| crystal | symmetry | case | functional | remark | result |
|---|---|---|---|---|---|
| indium gallium zinc oxide (InGaZnO4) | P2/m, no. 10 | O-Al pair (O_i–Al_Zn), Ga and Zn ordered in rows, charge +1, C1 symmetry, local vibrational mode: the highest of 4, mainly a stretch of O-O | r2SCAN meta-GGA | - | fractional contribution of the defect's oxygen atom to the kinetic energy of the mode 0.52; fractional contribution to the kinetic energy of the mode from one oxygen atom located 1.45 Å from the defect oxygen 0.47 |
| pentatitanium trisilicide (Ti5Si3) | P63/mcm, no. 193 | substitutional Cu impurity at the Ti site (Cu_Ti), lowest-energy inequivalent site | r2SCAN meta-GGA | not checked against measurements | dissolution energy of Cu with elemental bulk Cu and Ti as reference states 1.75 eV |
| iodine replacing one host atom in the outermost plane of the niobium (110) surface | - | optimized geometry has I off its nominal site | r²SCAN+rVV10 on rescaled rev-vdW-DF2 geometries | the same calculation in rev-vdW-DF2 missed its lab check on pure metals | substitution energy of I for Nb (I referenced to gas-phase HI minus ½ H2, Nb to solid Nb) -1.87 eV; E_seg (vs. equivalent site 4.6 Å deep, negative when this site is preferred) -2.75 eV |
| clean Mo(110) | - | ordered monolayer of the thiol C10H5F17S (R-SH → RS* + ½ H2, R = 1H,1H,2H,2H-perfluorodecyl) | BEEF-vdW on rev-vdW-DF2 geometries | this kind of calculation missed its lab check | SAM packing density with the lowest energy per adsorbate (2.38 vs 2.86 vs 3.58) 2.86 molecules/nm² |
| second intermediate (Int2) for HF2⁻ attack on In(OH)2(H2O)-AsH2 (a cluster representing InAs) leading to In–As bond rupture in water | - | 3 further explicit waters, etchant at 1 mol/L, a path on which the metal first binds the new group; at this point: with the bond whole and a new group other than water on the metal | ωB97M-V/SMD//B3LYP-D4 | - | Wiberg bond order (WBO) of the indium–arsenic bond to the leaving group 0.45; IAO partial charge of the central In 1.46 e; IAO atomic charge on the departing As atom 0.28 e; Wiberg bond index (WBI) for the new In-F bond 0.36 |
| gas-phase ion-pair formation e⁻ + SnMe3(acac) → SnMe2(acac)⁺ + CH3⁻ + e⁻ | - | acac: acetylacetonato | PBE0-D3(BJ)//ωB97X-D3(BJ) | not checked against measurements | E_th (thermochemical, 0 K) 7.68 eV |
| RuO(C2H5)F3(ads) → RuO(C2H4)F3(ads) + H(ads) on the Ru(0001) surface | - | - | rev-vdW-DF2 | this method missed its lab check | activation barrier relative to the adsorbed reactant 0.76 eV |
| second intermediate in the aqueous cleavage of the Si-O bond of SiF3-OSiH3 (a cluster model of SiO2) by water (helped by F⁻) | - | 3 further explicit waters, etchant at 1 mol/L, associative path; at this point: adduct | B3LYP-D4/C-PCM | - | Si-O bond distance (bond to the leaving group) 1.739 Å |